rSCAN predicts that Pd₅GaSe (P4/mmm, tetragonal) (remark: doubtful: it includes the strain energy of another functional's geometry) has an E_form of -0.39 eV per atom.

OFR2 gives TiAgGa₂ (P4/mmm, tetragonal) a near-Fermi-level density of states (DOS, window half-width ≈ 0.2 eV) of 0.430 states/eV per atom and an average Fermi velocity of 4.925 10⁵ m/s.

HSE gives Sc₂S (P6₃/mmc, hexagonal) (remark: doubtful: it includes the strain energy of another functional's geometry) an E_form of -1.29 eV per atom.

SevenNet-0 (machine-learned potential) gives NiCu2In4 (R-3m) (remark: without LO-TO splitting) a highest Γ-point phonon frequency of 218 1/cm.